DFT results

| Crystal | Symmetry | Theory | Remark | Energy of mixing from ScMo2Al4 and ScMo2In4 in the I4/mmm structure [meV/atom] |
|---|---|---|---|---|
| ScMo2Al2In2 | Imm2 | SCAN | doubtful: it includes the strain energy of another functional's geometry | 17.15 |